Simulation summary

Al7GaLa2 [P-4m2], neutral Ga_La, 30-atom cell, from the pure elements | GGA-PBEsol | E_f: 3.04 eV
monoclinic CdCs2I4 [P2_1/m] | SCAN+rVV10 | calculated maximum bandgap in the neighbourhood of the Fermi energy: 3.248 eV | calculated HOMO-LUMO gap: 3.248 eV
Au2Na4AsSb [Amm2] | HSE | calculated maximum bandgap in the neighbourhood of the Fermi energy: 0.725 eV | calculated HOMO-LUMO gap: 0.725 eV
AlScLu2O6 [R3], neutral O_i, 40-atom cell | GGA-PBEsol | calculated maximum bandgap in the neighbourhood of the Fermi energy: 3.584 eV | calculated HOMO-LUMO gap: 3.584 eV
Ni2TiHf2(001) [Immm], 12.6 Å film | HSE | density of electronic states g(E) within roughly 0.2 eV on either side of the Fermi level: 0.846 states/eV per atom
Ni4Co3Fe2Mn [Pmm2] | GGA-PBEsol (remark: doubtful) | V/N: 10.5 A^3/atom
Mo2MnV2Co [C2/m] | GGA-PBEsol | enthalpy of formation: -0.07 eV/atom
ZnCaPH(11-20) [P6_3mc], 6.0 Å film | BLYP (remark: doubtful: it includes the strain energy of another functional's geometry) | γ_surf: 0.64 J/m^2
Pb3Sn2S3Se2 [I4mm] | GGA-PBEsol | minimum optical phonon frequency ω_min at the Γ point (imaginary modes negative): -55.98 cm^-1
MoW2ZrN2 [P4mm] | optB86b-vdW (remark: doubtful: it includes the strain energy of another functional's geometry) | enthalpy of formation: -0.26 eV/atom
FeHfGe [I4/mmm] | GGA-PBEsol | enthalpy of formation: -0.60 eV/atom
MgCd3ZnTe5 [Cm], neutral Te vacancy (next to 3 Cd and 1 Mg), 30-atom cell | GGA-PBEsol | calculated maximum bandgap in the neighbourhood of the Fermi energy: 0.974 eV | calculated HOMO-LUMO gap: 0.974 eV
PtSi2 [Pnnm], Bi substituting for Si, 1 in 16 | r²SCAN | density of electronic states g(E) within roughly 0.4 eV on either side of the Fermi level: 0.305 states/eV per atom
Cd2Zn2SSe3 [R3m], As substituting for Se (next to 4 Zn), 1 in 12 | GGA-PBEsol (remark: doubtful: the moment doesn't fit the electron count, so bands are partly filled on this k-mesh) | cell spin magnetic moment: 0.549 μ_B | max. atomic spin moment ms: 0.098 μ_B
Al6IrSi2(10-10) [P-62m], 17.3 Å film | DFT-LDA | work function Φ: 3.99 eV
ZrHfSbAs [P-3m1], Zn_As (next to 6 Zr), 1 in 8 | TASK | density of electronic states g(E) within roughly 0.4 eV on either side of the Fermi level: 0.362 states/eV per atom
MgNbOsGa [F-43m] | PBEsol+DMFT | largest long-lived d-shell local moment in the paramagnetic state: 0.046 μ_B | maximum instantaneous local moment of a d shell: 1.694 μ_B
ScPt2In [P4/mmm], (110) surface, 17.0 Å film | r2SCAN+SOC | γ_surf: 0.92 J/m^2
Cd4MgS5 [I-4m2] | AM05 | calculated maximum bandgap in the neighbourhood of the Fermi energy: 1.417 eV | calculated HOMO-LUMO gap: 1.417 eV
Cd5STe4 [I-4m2], (100) surface, 6.8 Å film | HSE12s (remark: doubtful: it includes the strain energy of another functional's geometry) | γ_surf: 0.29 J/m^2
Au2AgCuIn2 [P-4m2], neutral Cu interstitial, 24-atom cell | r²SCAN | displacement d_max of the most displaced host atom: 0.169 angstrom
Ga2BN2P [Imm2] | GGA-PBEsol | Debye temperature derived from elastic moduli: 685.0 K
PdPtFe2Si2 [P4mm], Zn_Fe, 1 in 8 | HSE | density of electronic states g(E) within roughly 0.4 eV on either side of the Fermi level: 0.298 states/eV per atom | near-EF spin polarization: -7.61 % | cell spin magnetic moment: 17.39 μ_B | max. atomic spin moment ms: 2.904 μ_B
AuSr2Sb [P4/mmm], neutral Au_Sr, 32-atom cell, from the pure elements | AM05 (remark: doubtful: it includes the strain energy of another functional's geometry) | E_f: 2.81 eV
Cu3CoYMg [R3m] | r2SCAN-L | V/N: 15.0 A^3/atom
Pb3SnSe4 [C2/m] | HISS+SOC (remark: doubtful: the gap is so narrow that the bands may be crossed or inverted) | calculated band gap: 0.13 eV
AlGa4P5 [R3m], neutral Xe_i, 40-atom cell | PBE0@PBE | calculated maximum bandgap in the neighbourhood of the Fermi energy: 1.562 eV | calculated HOMO-LUMO gap: 1.562 eV
SrB2C2 [I4/mcm] | HLE17 | me*: 0.99 m₀
Au4TiMg(010) [Cmmm], 12.9 Å film | r²SCAN | γ_surf: 1.62 J/m^2
cubic BaSi2, Ti_Ba, 1 in 8 | r2SCAN0 | cell spin magnetic moment: 2 μ_B | max. atomic spin moment ms: 1.633 μ_B
PtNi2Ga [I-4m2] | HSE | calculated band gap: 0.00 eV
PdNbSi(010) [Pnma], 9.4 Å film | HSE12s | work function Φ: 4.39 eV